| Formula | Space group | Theory | r2SCAN full-QHA average linear CTE at 300 K [ppm/K] | Percentage of the positive CTE contribution offset by negative-Grüneisen modes at 300 K (r2SCAN) [%] |
|---|---|---|---|---|
| YZr4N4 | I4/m | r2SCAN meta-GGA | 6.7 | 0.00 |
| HfTa$_{3}$Ga$_{2}$ | Fmm2 | r2SCAN meta-GGA | 7.4 | 0.00 |